Simulation summary

crystal  system  functional  remark  result
Si(100)-(2×1), with one Cl on each dimer atom  etch step (*Si)2(*SiCl)Si• + CF3I(g) → (*Si)2(*SiCl)SiI + CF3(g) (the dangling bond taking I from CF3I), 1.18 nm² cell  HSE06-D3(BJ)//r2SCAN+rVV10  its k-points omit Γ, so the gap may be too wide  calculated initial thin-slab band gap including surface states 1.48 eV; E_HOMO − E_vac of the slab before reaction -6.30 eV; lowest unoccupied orbital energy of the initial slab on the absolute vacuum scale -4.83 eV; calculated E_LUMO − E_HOMO of the reacted thin slab (surface states counted, any gas product removed) 1.95 eV; vacuum-referenced energy of the slab's highest occupied state after reaction and desorption of any volatile product -6.46 eV; lowest unoccupied orbital energy ε_LUMO of the slab relative to E_vac (post-step, any volatile product removed) -4.51 eV
amorphous SiO2 surface with 1.4 free OH/nm²  etch step (*O)3SiF + HF(g) + HF(g) → (*O)2SiF2 + *OH + HF(g) (HF breaking the Si-O back bond, with a second HF as the proton's relay), cleavage of the 1.66 Å bond of the Si initially coordinated by F at 1.58 Å and O at 1.62, 1.64 and 1.66 Å, cell area 1.45 nm²  HSE06-D3(BJ)//r2SCAN+rVV10  one patch of a glass that a learned potential made; one site of one small amorphous model; the surface is metastable, as it has a lower form  calculated initial thin-slab band gap including surface states 6.88 eV; E_HOMO − E_vac of the slab before reaction -9.00 eV; lowest unoccupied orbital energy of the initial slab on the absolute vacuum scale -2.13 eV; calculated thin-slab band gap including surface states at the transition state 6.87 eV; calculated E_LUMO − E_HOMO of the reacted thin slab (surface states counted, any gas product removed) 7.12 eV; vacuum-referenced energy of the slab's highest occupied state after reaction and desorption of any volatile product -9.23 eV
β-Si3N4(0001) with 6.0 × 10¹⁴ NH2/cm² and 6.0 × 10¹⁴ NH/cm²  etch step (*N)2(*NH)Si(OH) + HF(g) → (*N)2SiF(OH)···*NH2 (HF adding across the Si-N back bond (to *NH)), simulation box with 1.50 nm² in-plane area  HSE06-D3(BJ)//r2SCAN+rVV10  -  calculated initial thin-slab band gap including surface states 4.39 eV; E_HOMO − E_vac of the slab before reaction -5.08 eV; lowest unoccupied orbital energy of the initial slab on the absolute vacuum scale -0.69 eV; calculated E_g of the thin slab with adsorbed products, surface states included 4.23 eV